DFT results

According to r2SCAN meta-GGA, the (100) surface of NiSn4 in P4/nbm (6.3 Å film) (remark: doubtful) has a density of states within about 0.2 eV of the Fermi level of 0.301 states/eV per atom.

According to DFT (PBEsol), the (110) surface of FeBiO4 in I41md (4.8 Å film) has an electron affinity of 5.37 eV.

According to PBEsol+DMFT, Ti4CoAl3 in Cm has a largest lasting moment of a d shell in the paramagnet of 0.241 μB, a largest instantaneous moment of a d shell of 1.674 μB and a mass enhancement of the quasiparticles of 1.266.

At the r2SCAN meta-GGA level, a (11-20) film of SrAl (about 9 Å thick, with Ga for the outermost Al) shows a density of states within about 0.2 eV of the Fermi level of 0.932 states/eV per atom.

According to r2SCAN meta-GGA, the (110) surface of Sc3TiIr4 in P4/mmm (6.6 Å film) has a surface energy of 2.04 J/m².

According to HSE06 hybrid DFT, the (11-20) surface of Ru5Rh in P-6m2 (4.0 Å film) has a density of states within about 0.2 eV of the Fermi level of 0.886 states/eV per atom.

At the WC level, the (10-10) surface of CoSnF6 in R-3 (4.5 Å film) shows a magnetic moment of 0.38 μB per atom.

According to HSE06 hybrid DFT, the (010) surface of FeRhS4 in P21/c (11.0 Å film) (remark: doubtful: this k-mesh is coarse for a metal) has an ionization energy of 5.50 eV.

At the EV93 level, the (11-20) surface of ordered Hg0.25Zn0.75S0.75Te0.25 in P3m1 (8.0 Å film) shows an electron affinity of 3.49 eV.

According to DFT (PBEsol), a neutral Te vacancy (site 2 of 2) in Cd2SeTe in Cm (32-atom cell, from the pure elements) has a formation energy of 2.28 eV.

At the HLE16 level, the (110) surface of VMnAl2 in F-43m (4.1 Å film) (remark: doubtful) shows a work function of 4.64 eV.

According to HSE06+D3(BJ), a neutral Se vacancy (site 1 of 5) in In4Ga4S3Se5 in P3m1 (48-atom cell) has a theoretical widest gap near the Fermi level of 1.322 eV and a theoretical gap between filled and empty levels of 1.322 eV.

According to r2SCAN+SOC, the (11-20) surface of RhPd in P3m1 (9.5 Å film) has a theoretical band gap of 0.00 eV.

At the PBEsol+DMFT level, Fe2Pt3Ni in P4/mmm shows a largest lasting moment of a d shell in the paramagnet of 2.545 μB and a largest instantaneous moment of a d shell of 2.793 μB.

According to PET-MAD-S 1.6+D3(BJ) (machine-learned potential), Rb3SF in Pm-3m has a shear modulus (Hill average) of 12.52 GPa, a Young's modulus (Hill average) of 32.31 GPa, an elastic constant C11 of 59.79 GPa, an elastic constant C12 of 8.69 GPa, an elastic constant C44 of 7.42 GPa and a Poisson's ratio (Hill average) of 0.291.

According to DFT-LDA, the (001) surface of Au5Ag6Ga in Immm (17.9 Å film) has a density of states within about 0.2 eV of the Fermi level of 0.264 states/eV per atom.